Calculated properties

* WSe₂ (2H polytype, P63/mmc) containing 3.2×10²⁰ As atoms per cm³ on 1% of its Se lattice sites, layered bulk, neutral dopants in a periodic supercell, undoped r2SCAN+rVV10 lattice parameters, without SOC: TASK on r²SCAN+rVV10 geometries (remark: the same calculation in HSE06 missed its lab check) optical effective mass (undoped host with as many holes in rigid bands) 0.819 m_e, unscreened plasma energy (undoped host with as many holes in rigid bands) 0.737 eV
* WSe₂ (2H polytype, P63/mmc) containing 5.0×10²⁰ P atoms per cm³ on 1.56% of its Se lattice sites, layered bulk, neutral dopants in a periodic supercell, undoped r2SCAN+rVV10 lattice parameters, without SOC: r²SCAN on r²SCAN+rVV10 geometries (remark: the same calculation in HSE06 missed its lab check) optical effective mass (undoped host with as many holes in rigid bands) 0.885 m_e, unscreened plasma energy (undoped host with as many holes in rigid bands) 0.886 eV
* 3C-SiC (space group F-43m) doped with 3.0×10²¹ cm⁻³ Te occupying 6.25% of the C sites, periodically repeated neutral dopants, lattice constants fixed at the undoped r2SCAN values, no SOC: LAK on r²SCAN geometries (remark: the same calculation in HSE06 missed its lab check) optical effective mass (undoped host with as many electrons in rigid bands) 0.470 m_e, unscreened plasma energy (undoped host with as many electrons in rigid bands) 4.21 eV
* 2H-MoTe2 (P63/mmc) with Nb on 12.5% of the Mo sites (1.6×10²¹ cm⁻³), bulk layered crystal, periodic array of neutral dopants, at the undoped r2SCAN+rVV10 lattice, no spin-orbit coupling: LAK on r²SCAN+rVV10 geometries (remark: the same calculation in HSE06 missed its lab check) optical effective mass (undoped host with as many holes in rigid bands) 1.38 m_e, unscreened plasma energy (undoped host with as many holes in rigid bands) 1.27 eV
* 2H-MoTe₂ (P63/mmc) doped on the Mo site to Ta/(Ta + Mo) = 12.5% (1.6×10²¹ cm⁻³), layered bulk, neutral dopants in a periodic supercell, undoped r2SCAN+rVV10 lattice parameters, without SOC: HSE06 on r²SCAN+rVV10 geometries (remark: this method missed its lab check; the sampled k-points may miss some valleys) optical effective mass (undoped host with as many holes in jellium) 1.23 m_e, unscreened plasma energy (undoped host with as many holes in jellium) 1.35 eV
* B-substituted SiGe (F-43m, 1.56% B occupancy on the Ge site, 3.7×10²⁰ cm⁻³), atomically ordered alloy, neutral dopants on a regular lattice, r2SCAN cell of the dopant-free crystal, SOC off: r2SCAN meta-GGA (remark: the same calculation in HSE06 missed its lab check) optical effective mass (undoped host with as many holes in rigid bands) 0.298 m_e, unscreened plasma energy (undoped host with as many holes in rigid bands) 1.30 eV
* diamond (space group Fd-3m) doped with 1.56 at.% substitutional boron on carbon sites (2.8×10²¹ atoms/cm³), periodically repeated neutral dopants, lattice constants fixed at the undoped r2SCAN values, no SOC: LAK on r²SCAN geometries (remark: the same calculation in HSE06 missed its lab check) optical effective mass (undoped host with as many holes in rigid bands) 0.514 m_e, unscreened plasma energy (undoped host with as many holes in rigid bands) 2.73 eV
* Si₃Ge (P-4m2) with a substitutional Bi concentration of 7.5×10²⁰/cm³ (2.08% of Si lattice sites), ordered alloy, periodic array of neutral dopants, site beside 2 Si and 2 Ge, at the undoped r2SCAN lattice, site symmetry mm2, no spin-orbit coupling: LAK on r²SCAN geometries (remark: the same calculation in HSE06 missed its lab check; another form is close in energy, and other methods may prefer it) optical effective mass (undoped host with as many electrons in rigid bands) 0.456 m_e, unscreened plasma energy (undoped host with as many electrons in rigid bands) 1.51 eV